{"formula": "cubic (zinc blende) AlN with 12.5 cation% substitutional Mg and compensating N vacancies (4.17% of N sites)", "case": "fully relaxed Al42Mg6N46 supercell, one special quasi-random structure", "xc": "r2SCAN+rVV10", "effective coordination number of Al": 3.9, "mean bond length of Al [Å]": 1.888, "effective coordination number of Mg": 3.3, "mean bond length of Mg [Å]": 2.000, "effective coordination number of N": 3.9, "mean bond length of N [Å]": 1.897}
{"formula": "bare GaN(10-10)", "case": "ordered monolayer of the phosphonic acid C8H19O3P (R-PO(OH)2 → RPO3H* + H*, R = octyl, H* on a surface anion), 2.43 molecules per nm², 2 per cell", "xc": "BEEF-vdW on rev-vdW-DF2 geometries", "remark": "not checked against measurements; protons moved, so the layer isn't quite the equation's product", "reaction energy per molecule (from the uncoated surface and the gas, negative if favourable) [eV]": -5.26}
{"formula": "(CH3)3CNH2 on the (0001) surface of ruthenium precovered with 2.0 CH2CHCHCH2 species per nm²", "case": "cell cross-section 1.02 nm^2", "xc": "rev-vdW-DF2", "net Bader charge on the adsorbate [e]": 0.05, "work function change on adsorption [eV]": -0.64, "highest harmonic wavenumber of the adsorbate [cm-1]": 3328}
{"formula": "m-ZrO2", "case": "molybdenum at the zirconium position (MoZr), ground-state structure at each charge state q", "xc": "r²SCAN", "remark": "not checked against measurements", "lowest principal value of the elastic dipole (positive if it expands the crystal) (charge +2, Fermi level at the valence band top) [eV]": -12.5, "middle principal value of the elastic dipole (positive if it expands the crystal) (charge +2, Fermi level at the valence band top) [eV]": -5.4, "highest principal value of the elastic dipole (positive if it expands the crystal) (charge +2, Fermi level at the valence band top) [eV]": -1.3}
{"formula": "Pd atom inserted into amorphous HfO2", "case": "charge q = +1, EF − E_VBM = Eg/2, mean of the per-cell minimum-energy sites", "xc": "PBEsol on r2SCAN geometries", "remark": "not checked against measurements; a learned potential made the glass; the glass settled further in some cells; this method may prefer other sites", "solution energy (against bulk Pd) [eV]": 1.98, "solution energy (against a free Pd atom) [eV]": -2.46}
{"formula": "rutile GeO2", "case": "technetium at the germanium position (TcGe), charge 0, spin 3/2, about D2h symmetry, nucleus: Ge with 6 O at 1.86 to 1.92 Å, 2.92 Å from the atom with the most spin, mean of 2 alike", "xc": "HSE", "quadrupole coupling eQVzz/h of ⁷³Ge [MHz]": -21.1, "field-gradient asymmetry η": 0.67, "net spin on the atom (in its Voronoi cell) [electrons]": 0.010, "net s spin on the atom (in its PAW sphere) [electrons]": 0.009, "net p spin on the atom (in its PAW sphere) [electrons]": 0.004}
{"formula": "a 2-atom Re cluster on monolayer WS2", "case": "unreacted with the surface", "xc": "rev-vdW-DF2", "remark": "the same calculation in r2SCAN+rVV10 missed its lab check; rests on an intact structure that is metastable against reacting with the surface", "energy of the heaped or upright form less the flat-lying form [eV]": -0.63}
{"formula": "H2O2-induced oxidation in water of the Si–Sn linkage in a SiH2(OH)–SnH3 cluster representing SiGeSn", "case": "1 M etchant, +3 explicit H2O, multi-step oxidation", "xc": "DLPNO-CCSD(T)/CBS//B3LYP-D4 plus ωB97M-V/SMD solvation", "remark": "this method missed its lab check; in ωB97M-V/SMD it lies below a neighboring minimum, so is no barrier from that side", "Gibbs energy of the first transition state relative to the separated reactants (Si-O forms and 2 H transfers, 25 °C) [kJ/mol]": 84.7, "Gibbs energy of the second transition state relative to the separated reactants (2 H transfers, 25 °C) [kJ/mol]": 84.0}